Computed values

AlN(0001), with three F for every four top Al atoms, surface Al atom (bonded to 3 N, and to Cl of the adsorbate; 1.7 Å below the adsorbate-free surface's top heavy atom; one of 2 alike) beside intact adsorbed ZrCl4, coverage 1.00 per nm²
functional: PBEsol ΔSCF on r2SCAN+rVV10 geometries
remark: its lab check passed, but had no case like this; the slab has an unscreened polarization field; the slab's own field lowers the top's lines by roughly 0.55 eV against the substrate's; its calibration, in a metal, may not carry over; a bond of the surface opens
binding energy Eb of the aluminum 2p3/2 level with respect to the vacuum level of the surface without adsorbates (calibrated to one measured line): 80.14 eV

clean (110) surface of molybdenum, Al atom (in C2H6Al; bonded to 2 C, and to 3 Mo of the surface) of the adsorbed product of the step AlHMe2 → AlMe2* + H*, adsorbed at a surface density of 0.89 × 10¹⁴ per cm²
functional: RPBE ΔSCF on r2SCAN+rVV10 geometries
remark: its lab check passed, but had no case like this; its calibration, in a metal, may not carry over; the product may have lower forms
BE(Al 2p3/2) relative to the Fermi edge with single-line experimental calibration: 72.30 eV